First-principles data

| crystal | case | method | remark | result |
|---|---|---|---|---|
| SiO2 (amorphous, Si-CH3 coverage 4.1 nm⁻²) | etch step (*O)3Si(CH3) + HF(g) + HF(g) → (*O)3SiF + CH4(g) + HF(g) (HF replacing CH3, with a second HF as the proton's relay), Si center with bond distances of 1.62, 1.64 and 1.67 Å to O and 1.85 Å to C before reaction, 1.85 Å bond cleaved, 1.45 nm² simulation cell | transition-state theory on HSE06-D3(BJ)//r2SCAN+rVV10 | r2SCAN+rVV10 missed its lab check on barriers; may include the release of crowding strain; one patch of a glass that a learned potential made; one site of one small amorphous model | log10 of the rate constant of crossing the barrier in s⁻¹ (from the adsorbed state, 25 °C) -27.9; log10 of the rate constant of crossing the barrier in s⁻¹ (from the adsorbed state, 250 °C) -11.2; log10 of the rate constant of crossing the barrier in s⁻¹ (from the adsorbed state, 600 °C) -2.3 |
| H-covered Si(110) surface, apart from the reacting sites | reaction GeH4(g) → GeH3* + H* (dissociative adsorption; GeH3 goes to the Si atom and H to the Ge atom) at two bonded surface atoms (bare Si and bare Ge), surface cell area 1.25 nm² | transition-state theory on r2SCAN+rVV10 | this method missed its lab check on barriers; a lower path may exist; one fragment hasn't reached its own site | log10 of the rate constant of crossing the barrier in s⁻¹ (from the adsorbed state, 800 °C) 9.9; log10 of the rate constant of crossing the barrier in s⁻¹ (from the adsorbed state, 1000 °C) 10.3 |
| H-covered Si(001)-2×1 with unrebonded SB steps | reaction SnCl4(g) + H* → SnCl3* + HCl(g) (exchange with a surface group; the two bonds swap partners) at a surface Si atom at a step's edge, 4.73 nm² cell | transition-state theory on HSE06-D3(BJ)//r2SCAN+rVV10 with a ωB97M-V cluster correction | not checked against measurements | log10 of the rate constant of crossing the barrier in s⁻¹ (from the adsorbed state, 800 °C) 4.1; log10 of the rate constant of crossing the barrier in s⁻¹ (from the adsorbed state, 1000 °C) 5.6 |